Formula, Space group, Case, Method, Remark, Average carrier speed at the Fermi level [×10⁵ m/s]
YNiGe2, Cmcm, "r2SCAN structure, axes a < c < b", GGA-PBEsol, -, 6.03
SrPd₄B, "Pnma, orthorhombic", "at the r2SCAN equilibrium geometry, lattice constants ordered b < a < c", r²SCAN, -, 5.30
Ni₂VAl, "Fm3̄m, cubic", relaxed using the r2SCAN functional, GGA-PBEsol, the lattice has imaginary phonons at 295 K in one or more functionals, 2.62
rock-salt ZrN, -, relaxed using the r2SCAN functional, r²SCAN, -, 10.8
rock-salt SnAs, "Fm3̄m, cubic", relaxed using the r2SCAN functional, r²SCAN, -, 15.2
Ta₃Ni₂Si, "Fd3̄m, cubic", relaxed using the r2SCAN functional, HSE, -, 1.64
NbAu₂, "P6/mmm, hexagonal", relaxed using the r2SCAN functional, LAK, the lattice has imaginary phonons at 295 K in one or more functionals, 7.85
Rh₃Te₄, "C2/m, monoclinic", "r2SCAN-relaxed structure, b < c < a", GGA-PBEsol, -, 4.78
Lu3Ir, Pnma, "r2SCAN structure, axes c < a < b", HSE, -, 3.45
LaNiSb, "P6₃/mmc, hexagonal", relaxed using the r2SCAN functional, HSE, -, 4.93
Hf₅NiSb₃, "P6₃/mcm, hexagonal", relaxed using the r2SCAN functional, LAK, -, 4.01
Mg₃Hg, "P6₃/mmc, hexagonal", relaxed using the r2SCAN functional, LAK, -, 9.05
Hf₂Ge, "I4/mcm, tetragonal", relaxed using the r2SCAN functional, r²SCAN, -, 5.67
Ti₂GaC MAX phase, "P6₃/mmc, hexagonal", relaxed using the r2SCAN functional, r2SCAN with spin–orbit coupling, -, 5.15
Ca₃Ni₄Ga₄, "I4̄3m, cubic", relaxed using the r2SCAN functional, LAK, -, 3.85
LuRu₂Si₂, "I4/mmm, tetragonal", relaxed using the r2SCAN functional, HSE, -, 6.69
Ag₂ScAl, "Fm3̄m, cubic", relaxed using the r2SCAN functional, GGA-PBEsol, -, 6.47
TaMo2B2, P4/mbm, r2SCAN structure, LAK, -, 5.43
Mg2Au, Pnma, "r2SCAN structure, axes b < a < c", HSE, -, 12.0
Ca₃Tl₅, "Cmcm, orthorhombic", "at the r2SCAN equilibrium geometry, lattice constants ordered b < a < c", GGA-PBEsol, -, 5.45
PtPb₂, "I4/mcm, tetragonal", relaxed using the r2SCAN functional, r²SCAN, -, 7.90
Ca₃Ag₈, "Im3̄m, cubic", relaxed using the r2SCAN functional, GGA-PBEsol, -, 5.50
Pd₃Ga₇, "Im3̄m, cubic", relaxed using the r2SCAN functional, LAK, -, 9.94
Sc2Ni2In, P4/mbm, r2SCAN structure, r²SCAN, -, 4.35